Computed values

At the r²SCAN level, BaRu(AsO4)2 (P-3) shows a hole mass (in the ab plane) of 5.8 m_e and a hole mass (along c) of 36 m_e.